Calculated properties

When an O atom (bonded to 1 In and 3 Zn; 3.23 Å from the defect) at an O vacancy (charge 0; the missing O was bonded to 3 In and 2 Zn; nearest metals Zn at 1.6 Å, In at 1.9 Å, In at 2.4 Å, Zn at 2.4 Å and In at 2.7 Å) in amorphous In-Zn-O with In:Zn = 1:2 is calculated with HSE06 on r²SCAN geometries (remark: such values missed their lab check; a learned potential made the glass; includes a lasting rearrangement of the glass), the ¹⁷O QCC (C_Q) is 1.98 MHz. When an O atom (bonded to 1 In, 1 Ga and 1 Zn; 3.01 Å from the defect) at an O vacancy with one H 3.1 Å away (charge -1; as H on metal; the missing O was bonded to 2 Ga and 1 Zn; the metals nearest to the vacant site are In at 1.8 Å, Zn at 2.1 Å, Ga at 2.7 Å, In at 3.0 Å and Ga at 3.1 Å) in amorphous 1:1:2 indium-gallium-zinc oxide is calculated with LAK on r²SCAN geometries (remark: such values missed their lab check; a learned potential made the glass; it may ionize in a larger cell; metals trap two of the electrons, and in HSE06 such forms are almost never as stable as charge +1), the ¹⁷O QCC (C_Q) is 3.88 MHz. When an O atom (bonded to 2 Ga and 2 Zn; 2.87 Å from the defect) at an O vacancy (charge +2; the missing O was bonded to 1 Ga and 2 Zn; nearest metals Ga at 2.2 Å, Zn at 2.4 Å, Zn at 2.6 Å, Ga at 3.2 Å and Ga at 3.5 Å) in amorphous 1:4:1 indium-gallium-zinc oxide is calculated with HSE06 on r²SCAN geometries (remark: such values missed their lab check; a learned potential made the glass; includes a lasting rearrangement of the glass), the ¹⁷O QCC (C_Q) is 3.62 MHz. When an O atom (bonded to 3 In and 1 Zn; 3.98 Å from the defect) at an O vacancy (charge +2; the missing O was bonded to 4 In; nearest metals In at 2.1 Å, In at 2.2 Å, In at 2.5 Å, In at 2.7 Å and In at 3.0 Å) in amorphous 10:1:1 indium-gallium-zinc oxide is calculated with r2SCAN (remark: such values missed their lab check; a learned potential made the glass; includes a lasting rearrangement of the glass), the ¹⁷O QCC (C_Q) is 2.05 MHz and the asymmetry ηQ of the quadrupole coupling tensor is 0.52. We ran LAK on r²SCAN geometries on an O atom (bonded to 1 In, 1 Ga and 1 Zn; 3.18 Å from the defect) at interstitial H (charge -1; as H on metal; nearest metals Ga at 1.7 Å, Zn at 1.7 Å, Ga at 2.5 Å, In at 3.5 Å and In at 3.6 Å) in amorphous 2:3:1 indium-gallium-zinc oxide (remark: such values missed their lab check; a learned potential made the glass; usually not the lowest form at this charge; includes a lasting rearrangement of the glass) and found that its ¹⁷O QCC (C_Q) is 4.86 MHz. When an O atom (bonded to 1 Ga and 2 Zn; to 2 Ga and 2 Zn without the defect; 3.55 Å from the defect) at interstitial H (charge -1; as a hydroxyl; nearest metals Zn at 2.3 Å, Ga at 2.4 Å, Zn at 2.9 Å, Ga at 2.9 Å and Ga at 3.1 Å) in amorphous Ga-Zn-O with Ga:Zn = 2:1 is calculated with LAK on r²SCAN geometries (remark: such values missed their lab check; a learned potential made the glass; metals trap two of the electrons; includes a lasting rearrangement of the glass), the ¹⁷O QCC (C_Q) is -3.91 MHz. When an O atom (bonded to 4 In at 2.12 to 2.38 Å) in amorphous In-Zn-O with In:Zn = 2:1 (sample 5, generated by quenching, no defect introduced) is calculated with r2SCAN (remark: such values missed their lab check; a learned potential made the glass), the ¹⁷O QCC (C_Q) is 2.57 MHz and the asymmetry ηQ of the quadrupole coupling tensor is 0.41. When an O atom (bonded to 2 In and 1 Ga at 1.92 to 2.15 Å) in amorphous In-Ga oxide (In:Ga = 2:1) (defect-free, quenched sample 5) is calculated with HSE06 on r²SCAN geometries (remark: such values missed their lab check; a learned potential made the glass), the ¹⁷O QCC (C_Q) is 4.17 MHz. We ran HSE06 on r²SCAN geometries on an O atom (bonded to 3 In and 1 Ga; 2.63 Å from the defect) at an O vacancy (charge +2; the missing O was bonded to 3 In and 1 Ga; nearest metals In at 2.2 Å, In at 2.3 Å, Ga at 2.4 Å, In at 2.5 Å and In at 3.3 Å) in amorphous In-Ga-Zn oxide (In:Ga:Zn = 2:1:1) (remark: such values missed their lab check; a learned potential made the glass) and found that its ¹⁷O QCC (C_Q) is -2.90 MHz. When an O atom (bonded to 4 Zn; 2.70 Å from the defect) at interstitial H (charge -1; as H on metal; nearest metals Zn at 1.7 Å, Zn at 1.7 Å, Zn at 1.9 Å, Zn at 3.1 Å and Zn at 3.2 Å) in amorphous In-Zn-O with In:Zn = 1:5 is calculated with HSE06 on r²SCAN geometries (remark: such values missed their lab check; a learned potential made the glass; usually not the lowest form at this charge; the sign means little, as η is near 1), the ¹⁷O QCC (C_Q) is 2.47 MHz. We ran r2SCAN on an O atom (bonded to 3 In and 1 Ga; 2.73 Å from the defect) at two interstitial H from a split H2 (charge 0; as one H on metal and a hydroxyl; the metals nearest to either H are In at 1.9 Å, In at 2.4 Å, Ga at 2.4 Å, In at 2.5 Å and In at 2.9 Å) in amorphous In-Ga oxide (In:Ga = 3:1) (remark: such values missed their lab check; a learned potential made the glass) and found that its ¹⁷O QCC (C_Q) is -2.30 MHz and its asymmetry ηQ of the quadrupole coupling tensor is 0.13. We ran r2SCAN on an O atom (bonded to 1 Ga and 2 Zn; 3.29 Å from the defect) at interstitial H (charge +1; as a hydroxyl; nearest metals Zn at 2.5 Å, Zn at 2.5 Å, Ga at 2.7 Å, Zn at 2.9 Å and Zn at 3.3 Å) in amorphous Ga-Zn oxide (Ga:Zn = 1:5) (remark: such values missed their lab check; a learned potential made the glass) and found that its ¹⁷O QCC (C_Q) is 5.53 MHz and its asymmetry ηQ of the quadrupole coupling tensor is 0.14.